1. corundum (alumina), K-for-Al substitution (K(Al)), BTE-RTA, T = 300 K, off-centre K with q = -2, n_def = 1 × 10^20 cm^-3, phonon–electron scattering omitted: HSE06 (partly with r²SCAN force constants) + T-matrix and Boltzmann transport (remark: the same calculation in r2SCAN missed its lab check on dopants that give free carriers; the defect's scattering is probably a little low) phonon frequency (below which 50% of the heat is carried) 3.9 THz, phonon mean free path (below which 50% of the heat is carried) 55 nm
2. monoclinic gallium oxide, Li at an interstitial site (Liᵢ), q = +1, defect density 1×10²⁰ cm⁻³, RTA at 300 K, without phonon-carrier scattering: HSE06 (partly with r²SCAN force constants) + T-matrix and Boltzmann transport (remark: the same calculation in r2SCAN missed its lab check on dopants that give free carriers; the defect's scattering is probably a little low) phonon frequency (below which 50% of the heat is carried) 2.1 THz, phonon mean free path (below which 50% of the heat is carried) 77 nm
3. zinc-blende InP (F-43m), C on In's site, charge +1, no free-carrier scattering, 1e20 defects/cm³, 300 K, relaxation-time approximation: PBEsol (partly with r²SCAN force constants) + T-matrix and Boltzmann transport (remark: the same calculation in r2SCAN missed its lab check on dopants that give free carriers; the defect's scattering is probably a little low) phonon frequency (below which 50% of the heat is carried) 1.0 THz, phonon mean free path (below which 50% of the heat is carried) 500 nm
4. 4H-silicon carbide, Zr-for-Si substitution (Zr(Si)), 4H structure, k site of the Si sublattice, charge state 0, n_def = 1e20 cm⁻³, T = 300 K, BTE-RTA: PBEsol (partly with r²SCAN force constants) + T-matrix and Boltzmann transport (remark: the same calculation in r2SCAN missed its lab check; from a small supercell, whose images affect the defect strongly) phonon frequency (below which 50% of the heat is carried) 2.6 THz, phonon mean free path (below which 50% of the heat is carried) 970 nm
5. gallium nitride, W-for-Ga substitution (W(Ga)), q = +3, defect density 1×10²⁰ cm⁻³, RTA at 300 K, without phonon-carrier scattering: HSE06 (partly with r²SCAN force constants) + T-matrix and Boltzmann transport (remark: the same calculation in r2SCAN missed its lab check on dopants that give free carriers; the defect's scattering is probably a little low; from a small supercell, whose images affect the defect strongly) phonon frequency (below which 50% of the heat is carried) 1.6 THz, phonon mean free path (below which 50% of the heat is carried) 1200 nm
6. BN (F-43m), As on B's site, charge +2, no free-carrier scattering, 1e20 defects/cm³, 300 K, relaxation-time approximation: PBEsol (partly with r²SCAN force constants) + T-matrix and Boltzmann transport (remark: the same calculation in r2SCAN missed its lab check on dopants that give free carriers; the defect's scattering is probably a little low; from a small supercell, whose images affect the defect strongly) phonon frequency (below which 50% of the heat is carried) 11 THz, phonon mean free path (below which 50% of the heat is carried) 86 nm
7. indium gallium zinc oxide (#160), Al-for-Zn substitution (Al(Zn)), ordered cell, defect charge +1, defect density 1e20 cm⁻³, relaxation time approximation at 300 K, scattering by free carriers not included: HSE06 (partly with r²SCAN force constants) + T-matrix and Boltzmann transport (remark: the same calculation in r2SCAN missed its lab check on dopants that give free carriers; the defect's scattering is probably a little low; the real, disordered material conducts heat much less well) phonon frequency (below which 50% of the heat is carried) 1.7 THz, phonon mean free path (below which 50% of the heat is carried) 200 nm
8. aluminum nitride, Sb-for-Al substitution (Sb(Al)), q = +2, defect density 1×10²⁰ cm⁻³, RTA at 300 K, without phonon-carrier scattering: PBEsol (partly with r²SCAN force constants) + T-matrix and Boltzmann transport (remark: the same calculation in r2SCAN missed its lab check on dopants that give free carriers; the defect's scattering is probably a little low) phonon frequency (below which 50% of the heat is carried) 5.9 THz, phonon mean free path (below which 50% of the heat is carried) 71 nm
9. bixbyite indium oxide, Cu-for-In substitution (Cu(In)), 1 × 10²⁰ cm⁻³ defects in the +2 charge state on S₆ indium sites, relaxation time approximation at 300 K, excluding phonon scattering by free carriers: PBEsol (partly with r²SCAN force constants) + T-matrix and Boltzmann transport (remark: the same calculation in r2SCAN missed its lab check on dopants that give free carriers; the defect's scattering is probably a little low; sensitive to a small gap between the defect's levels) phonon frequency (below which 50% of the heat is carried) 1.4 THz, phonon mean free path (below which 50% of the heat is carried) 130 nm
10. gallium antimonide, Te-for-Sb substitution (Te(Sb)), q = +1, defect density 1×10²⁰ cm⁻³, RTA at 300 K, without phonon-carrier scattering: HSE06 (partly with r²SCAN force constants) + T-matrix and Boltzmann transport (remark: the same calculation in r2SCAN missed its lab check on dopants that give free carriers; the defect's scattering is probably a little low) phonon frequency (below which 50% of the heat is carried) 1.2 THz, phonon mean free path (below which 50% of the heat is carried) 650 nm
11. cubic diamond (carbon), Zn at an interstitial site (Znᵢ), uncharged defects at 1E20/cm3, 300 K, relaxation-time approx.: PBEsol (partly with r²SCAN force constants) + T-matrix and Boltzmann transport (remark: the same calculation in r2SCAN missed its lab check; from a small supercell, whose images affect the defect strongly) phonon frequency (below which 50% of the heat is carried) 4.7 THz, phonon mean free path (below which 50% of the heat is carried) 750 nm
12. beta-silicon nitride, Cr-for-Si substitution (Cr(Si)), neutral charge state, spin moment 2 μ_B, defect density 1×10²⁰ cm⁻³, within the RTA at 300 K: HSE06 (partly with r²SCAN force constants) + T-matrix and Boltzmann transport (remark: the same calculation in r2SCAN missed its lab check; leaves out scattering by the defect's spin or reorientation; this method makes the pure crystal's conductivity far too high) phonon frequency (below which 50% of the heat is carried) 3.4 THz, phonon mean free path (below which 50% of the heat is carried) 420 nm
13. zinc-blende AlAs (F-43m), In on Al's site, neutral, 1e20 defects/cm³, 300 K, relaxation-time approximation: r²SCAN + T-matrix and Boltzmann transport (remark: this method missed its lab check) phonon frequency (below which 50% of the heat is carried) 2.6 THz, phonon mean free path (below which 50% of the heat is carried) 160 nm
14. silicon, substitutional Co (Co(Si)), q = +1, defect density 1×10²⁰ cm⁻³, RTA at 300 K, without phonon-carrier scattering: PBEsol (partly with r²SCAN force constants) + T-matrix and Boltzmann transport (remark: the same calculation in r2SCAN missed its lab check on dopants that give free carriers; from a small supercell, whose images affect the defect strongly; sensitive to a small gap between the defect's levels) phonon frequency (below which 50% of the heat is carried) 1.5 THz, phonon mean free path (below which 50% of the heat is carried) 1500 nm
15. zinc-blende GaP (F-43m), Na on Ga's site, charge -2, no free-carrier scattering, 1e20 defects/cm³, 300 K, relaxation-time approximation: HSE06 (partly with r²SCAN force constants) + T-matrix and Boltzmann transport (remark: the same calculation in r2SCAN missed its lab check on dopants that give free carriers; the defect's scattering is probably a little low) phonon frequency (below which 50% of the heat is carried) 1.4 THz, phonon mean free path (below which 50% of the heat is carried) 420 nm
16. magnesium oxide, Pt-for-Mg substitution (Pt(Mg)), q = +2, defect density 1×10²⁰ cm⁻³, RTA at 300 K, without phonon-carrier scattering: r²SCAN + T-matrix and Boltzmann transport (remark: this method missed its lab check on dopants that give free carriers; the defect's scattering is probably a little low) phonon frequency (below which 50% of the heat is carried) 7.0 THz, phonon mean free path (below which 50% of the heat is carried) 20 nm